Computed values

| Compound | Space group | Case | Theory | Atomic volume [A^3/atom] |
|---|---|---|---|---|
| AlN2Sc | P4/nmm, #129 | at 1.5 GPa | DFT-HSE06 | 9.9 |